| compound | space group | functional | result | expt. |
|---|---|---|---|---|
| hexagonal ZrCaB4 | P6/mmm | r2SCAN | D_calc 4.306 g/cm3; mean distance to the closest neighbouring atom 2.115 Å; cell parameter a 3.199 Å; lattice parameter c 7.595 Å; mean Zr-site bond distance (CN = 12) 2.537 Å | - |
| HgZn7Te8 | P3m1 | r2SCAN | D_calc 5.931 g/cm3; mean distance to the closest neighbouring atom 2.656 Å; cell parameter a 4.358 Å; lattice parameter c 28.59 Å; mean Te-site bond distance (CN = 4) 2.674 Å | - |
| monoclinic Pd10VTa | C2/m | r2SCAN | D_calc 12.01 g/cm3; mean distance to the closest neighbouring atom 2.713 Å; cell parameter a 7.861 Å; b lattice parameter 7.862 Å; lattice parameter c 6.122 Å; angle β between the conventional lattice vectors a and c 108.7 deg | - |
| trigonal Ca2GeS3 | P-3m1 | PBEsol | D_calc 3.200 g/cm3; mean distance to the closest neighbouring atom 2.770 Å; cell parameter a 3.931 Å; lattice parameter c 9.654 Å; mean Ge-site bond distance (CN = 6) 2.738 Å | - |
| trigonal BiTlMgCl6 | P312 | HSE06 | D_calc 3.738 g/cm3; mean distance to the closest neighbouring atom 2.631 Å; cell parameter a 6.848 Å; lattice parameter c 7.114 Å; mean Bi-site bond distance (CN = 6) 2.719 Å | - |
| MgHgCd2Te4 | Cm | HSE06 | D_calc 5.699 g/cm3; mean distance to the closest neighbouring atom 2.822 Å; cell parameter a 17.10 Å; b lattice parameter 4.625 Å; lattice parameter c 7.997 Å; angle β between the conventional lattice vectors a and c 117.8 deg | - |
| rhombohedral GaAl2Sb3 | R3 | r2SCAN | D_calc 4.624 g/cm3; mean distance to the closest neighbouring atom 2.664 Å; cell parameter a 7.523 Å; lattice parameter c 21.49 Å; mean Sb-site bond distance (CN = 4) 2.669 Å | - |
| monoclinic ScHg2CuTe4 | Cm | r2SCAN | D_calc 6.465 g/cm3; mean distance to the closest neighbouring atom 2.694 Å; cell parameter a 16.57 Å; b lattice parameter 4.547 Å; lattice parameter c 7.817 Å; angle β between the conventional lattice vectors a and c 117.2 deg | - |
| GaP3 | R-3m | r2SCAN | D_calc 3.786 g/cm3; mean distance to the closest neighbouring atom 2.259 Å; cell parameter a 7.134 Å; lattice parameter c 9.711 Å; mean Ga-site bond distance (CN = 6) 2.672 Å | - |
| tetragonal VNO | I41md | r2SCAN | D_calc 4.146 g/cm3; mean distance to the closest neighbouring atom 1.764 Å; cell parameter a 3.660 Å; lattice parameter c 9.679 Å; mean V-site bond distance (CN = 5) 1.861 Å | - |
| Cd3Al2Te6 | R3 | r2SCAN | D_calc 5.059 g/cm3; mean distance to the closest neighbouring atom 2.683 Å; cell parameter a 7.786 Å; lattice parameter c 21.70 Å; mean Cd-site bond distance (CN = 4) 2.830 Å | - |
| triclinic Hg2I4BrCl | P1 | HSE06+D3 | D_calc 5.153 g/cm3; mean distance to the closest neighbouring atom 2.527 Å; cell parameter a 7.101 Å; b lattice parameter 7.300 Å; lattice parameter c 7.825 Å; average distance between each Cl atom and its closest neighbour 2.341 Å | - |
| In2TlAl2Sb5 | Imm2 | r2SCAN | D_calc 5.497 g/cm3; mean distance to the closest neighbouring atom 2.738 Å; cell parameter a 4.549 Å; b lattice parameter 22.73 Å; lattice parameter c 6.407 Å; mean Tl-site bond distance (CN = 4) 2.866 Å | - |
| cubic BN | - | r²SCAN+rVV10 | D_calc 3.502 g/cm3; mean distance to the closest neighbouring atom 1.563 Å; cell parameter a 3.611 Å; minimum nearest-neighbour distance for B 1.563 Å | density 3.5 g/cm³ (cubic, 298 K), a = 3.615 Å (cubic (fcc)) |
| rhombohedral GaIn2Sc2N5 | R-3m | r2SCAN | D_calc 6.653 g/cm3; mean distance to the closest neighbouring atom 2.243 Å; cell parameter a 3.208 Å; lattice parameter c 38.60 Å; mean Ga-site bond distance (CN = 6) 2.193 Å | - |
| orthorhombic Cu5Co | Cmmm | r2SCAN | D_calc 9.064 g/cm3; mean distance to the closest neighbouring atom 2.524 Å; cell parameter a 3.609 Å; b lattice parameter 10.66 Å; lattice parameter c 3.588 Å; mean Co-site bond distance (CN = 12) 2.534 Å | - |
| tetragonal Ta4Zr4Se3S | I4mm | r²SCAN+D3(BJ) | D_calc 9.644 g/cm3; mean distance to the closest neighbouring atom 2.697 Å; cell parameter a 4.966 Å; lattice parameter c 18.96 Å; mean distance between the Zr site and its first-shell neighbors 2.987 Å | - |
| orthorhombic AgZn3 | Cmmm | r2SCAN | D_calc 8.485 g/cm3; mean distance to the closest neighbouring atom 2.741 Å; cell parameter a 5.541 Å; b lattice parameter 7.567 Å; lattice parameter c 2.838 Å; mean Zn-site bond distance (CN = 12) 2.762 Å | - |
| trigonal HgMgTe2 | P3m1 | HSE06 | D_calc 5.763 g/cm3; mean distance to the closest neighbouring atom 2.817 Å; cell parameter a 4.611 Å; lattice parameter c 15.03 Å; mean Te-site bond distance (CN = 4) 2.822 Å | - |
| rhombohedral ZrSe2 | R-3m | r²SCAN+rVV10 | D_calc 5.233 g/cm3; mean distance to the closest neighbouring atom 2.692 Å; cell parameter a 3.791 Å; lattice parameter c 19.05 Å; mean Zr-site bond distance (CN = 6) 2.692 Å | ZrSe2 (hexagonal, P-3m1): density 5.48 g/cm³ |
| cubic SnFeMn2 | F-43m | r2SCAN | D_calc 7.918 g/cm3; mean distance to the closest neighbouring atom 2.686 Å; cell parameter a 6.202 Å; mean Sn-site bond distance (CN = 8) 2.686 Å | - |
| cubic Ta3Te | Pm-3n | r2SCAN | D_calc 15.14 g/cm3; mean distance to the closest neighbouring atom 2.717 Å; cell parameter a 5.278 Å; mean Ta-site bond distance (CN = 14) 3.067 Å | - |
| tetragonal SnCuSc2 | P4/mmm | PBEsol | D_calc 5.896 g/cm3; mean distance to the closest neighbouring atom 2.868 Å; cell parameter a 3.323 Å; lattice parameter c 6.941 Å; mean Cu-site bond distance (CN = 8) 2.811 Å | - |
| orthorhombic Ga3InP4 | Pmm2 | r2SCAN | D_calc 4.318 g/cm3; mean distance to the closest neighbouring atom 2.384 Å; cell parameter a 3.927 Å; b lattice parameter 7.877 Å; lattice parameter c 5.568 Å; mean P-site bond distance (CN = 4) 2.411 Å | - |
| trigonal WAlYS6 | P312 | r2SCAN | D_calc 4.233 g/cm3; mean distance to the closest neighbouring atom 2.421 Å; cell parameter a 6.182 Å; lattice parameter c 5.832 Å; mean S-site bond distance (CN = 2) 2.384 Å | - |
| hexagonal Hg4AuZr | P6/mmm | r2SCAN | D_calc 14.36 g/cm3; mean distance to the closest neighbouring atom 2.900 Å; cell parameter a 4.832 Å; lattice parameter c 6.239 Å; mean Hg-site bond distance (CN = 3) 2.790 Å | - |
| triclinic HfSe2Cl2 | P-1 | r²SCAN+D3(BJ) | D_calc 5.370 g/cm3; mean distance to the closest neighbouring atom 2.454 Å; cell parameter a 6.425 Å; b lattice parameter 6.851 Å; lattice parameter c 7.158 Å; mean Hf-site bond distance (CN = 8) 2.665 Å | - |
| HfNb3Sn2 | Amm2 | r2SCAN | D_calc 9.754 g/cm3; mean distance to the closest neighbouring atom 2.925 Å; cell parameter a 5.069 Å; b lattice parameter 5.070 Å; lattice parameter c 9.203 Å; avg. distance from Nb to its 14 NNs 3.151 Å | - |
| trigonal MgGeSnS3 | P3m1 | r2SCAN | D_calc 4.158 g/cm3; mean distance to the closest neighbouring atom 2.703 Å; cell parameter a 3.871 Å; lattice parameter c 9.595 Å; mean Ge-site bond distance (CN = 6) 2.724 Å | - |
| trigonal InSrO6I | P312 | r2SCAN | D_calc 5.297 g/cm3; mean distance to the closest neighbouring atom 1.992 Å; cell parameter a 5.403 Å; lattice parameter c 5.275 Å; mean Sr-site bond distance (CN = 6) 2.544 Å | - |
| hexagonal TaB4 | P63/mmc | r2SCAN | D_calc 8.521 g/cm3; mean distance to the closest neighbouring atom 1.837 Å; cell parameter a 2.974 Å; lattice parameter c 11.40 Å; mean Ta-site bond distance (CN = 8) 2.371 Å | - |
| rhombohedral ZnAu3Y2 | R-3m | r2SCAN | D_calc 11.37 g/cm3; mean distance to the closest neighbouring atom 2.850 Å; cell parameter a 5.708 Å; lattice parameter c 12.95 Å; mean Au-site bond distance (CN = 12) 3.026 Å | - |